Calculated properties

clean Mo(110) surface, tris(tert-butoxy)(hydroxy)silane adsorbed on a full inhibitor layer of aniline (bound by aniline → C6H6N* + ½ H2; 2.6 per nm²), less one molecule per cell,, 1.54 nm² of surface per supercell; transition-state theory on r2SCAN+rVV10 (remark: not checked against measurements; with estimated vibrations); Arrhenius activation energy of molecular desorption at 250 °C: 1.34 eV; log10 of the pre-exponential for desorption of the adsorbed molecule without reaction, in s⁻¹, at 250 °C: 19.7; log10[k_des,mol (s⁻¹)] at 150 °C: 3.7; log10[k_des,mol (s⁻¹)] at 250 °C: 6.7; log10[k_des,mol (s⁻¹)] at 350 °C: 8.8
amorphous HfO₂ with no terminating surface groups, tetrakis(tert-butoxo)hafnium adsorbed, 1.19 nm² of surface per supercell; transition-state theory on rev-vdW-DF2//r2SCAN+rVV10 (remark: this method missed its lab check on desorption; crowded by its periodic images; one patch of a glass that a learned potential made); Arrhenius activation energy of molecular desorption at 250 °C: 2.86 eV; log10[k_des,mol (s⁻¹)] at 150 °C: -10.3; log10[k_des,mol (s⁻¹)] at 250 °C: -3.7; log10[k_des,mol (s⁻¹)] at 350 °C: 0.7; log10[k_des,mol (s⁻¹)] at 450 °C: 3.9
amorphous SiO₂ with 4.1 OH/nm², bis(ethylcyclopentadienyl)ruthenium adsorbed on a full inhibitor layer of benzoic acid (bound by PhCOOH + OH* → C7H5O2* + H2O; 3.4 per nm²), 1.45 nm² of surface per supercell; transition-state theory on r2SCAN+rVV10 (remark: not checked against measurements; one patch of a glass that a learned potential made; the slab has a lower form; with estimated vibrations); Arrhenius activation energy of molecular desorption at 250 °C: 0.70 eV; log10 of the pre-exponential for desorption of the adsorbed molecule without reaction, in s⁻¹, at 250 °C: 18.2; log10[k_des,mol (s⁻¹)] at 150 °C: 9.8; log10[k_des,mol (s⁻¹)] at 250 °C: 11.5; log10[k_des,mol (s⁻¹)] at 350 °C: 12.5
bare TiN(100), trimethylgallium adsorbed on a full inhibitor layer of aniline (bound by aniline → C6H6N* + ½ H2; 4.5 per nm²), less one molecule per cell,, 1.78 nm² cell; transition-state theory on optB88-vdW//r2SCAN+rVV10 (remark: not checked against measurements; with estimated vibrations); Arrhenius activation energy of molecular desorption at 250 °C: 0.79 eV; log10[k_des,mol (s⁻¹)] at 150 °C: 6.6; log10[k_des,mol (s⁻¹)] at 250 °C: 8.4; log10[k_des,mol (s⁻¹)] at 350 °C: 9.6
Ru(0001)-(2×2)-O (0.25 ML, hcp sites), HfCl4 adsorbed on a full inhibitor layer of (dimethylamino)trimethylsilane (bound by SiMe3(NMe2) → SiC3H9* + C2H6N*; 1.1 per nm²), 1.76 nm² of surface per supercell; transition-state theory on optB88-vdW//r2SCAN+rVV10 (remark: not checked against measurements; the inhibitors move aside, over an unknown barrier; with estimated vibrations); Arrhenius activation energy of molecular desorption at 250 °C: 1.86 eV; log10[k_des,mol (s⁻¹)] at 150 °C: -4.9; log10[k_des,mol (s⁻¹)] at 250 °C: -0.6; log10[k_des,mol (s⁻¹)] at 350 °C: 2.2
clean Rh(111) surface, RuO4 adsorbed, 0.99 nm² of surface per supercell; transition-state theory on optB88-vdW//r2SCAN+rVV10 (remark: not checked against measurements; a bond of the adsorbed molecule is much longer than in the gas; its electronic state is in doubt; r2SCAN+rVV10's magnetism here may be an artefact); Arrhenius activation energy of molecular desorption at 250 °C: 2.73 eV; log10[k_des,mol (s⁻¹)] at 150 °C: -15.4; log10[k_des,mol (s⁻¹)] at 250 °C: -9.2; log10[k_des,mol (s⁻¹)] at 350 °C: -5.0; log10[k_des,mol (s⁻¹)] at 450 °C: -2.0
bare W(110), HfCl4 adsorbed on a full inhibitor layer of phenylphosphonic acid (bound by PhPO3H2 → PC6H6O3* + ½ H2; 2.0 per nm²), less one molecule per cell,, 1.48 nm² cell; transition-state theory on r2SCAN+rVV10 (remark: not checked against measurements; with estimated vibrations); Arrhenius activation energy of molecular desorption at 250 °C: 3.12 eV; log10 of the pre-exponential for desorption of the adsorbed molecule without reaction, in s⁻¹, at 250 °C: 18.3; log10[k_des,mol (s⁻¹)] at 150 °C: -18.8; log10[k_des,mol (s⁻¹)] at 250 °C: -11.7; log10[k_des,mol (s⁻¹)] at 350 °C: -6.9
β-Si3N4(0001) with 6.0 OH and 6.0 NH per nm², (benzene)(1,3-cyclohexadiene)ruthenium adsorbed, 1.50 nm² cell; transition-state theory on optB88-vdW//r2SCAN+rVV10 (remark: not checked against measurements; the slab has a lower form); Arrhenius activation energy of molecular desorption at 250 °C: 0.74 eV; log10[k_des,mol (s⁻¹)] at 150 °C: 9.3; log10[k_des,mol (s⁻¹)] at 250 °C: 11.0; log10[k_des,mol (s⁻¹)] at 350 °C: 12.1; log10[k_des,mol (s⁻¹)] at 450 °C: 12.9
amorphous Al2O3 with 7.2 OH per nm², tris(acetylacetonato)ruthenium adsorbed, 2.22 nm² cell; transition-state theory on HSE06-D3(BJ)//r2SCAN+rVV10 (remark: not checked against measurements; a lower, reacted state exists; one patch of a glass that a learned potential made; the slab has a lower form); Arrhenius activation energy of molecular desorption at 250 °C: 1.62 eV; log10[k_des,mol (s⁻¹)] at 150 °C: 2.3; log10[k_des,mol (s⁻¹)] at 250 °C: 6.0; log10[k_des,mol (s⁻¹)] at 350 °C: 8.5; log10[k_des,mol (s⁻¹)] at 450 °C: 10.3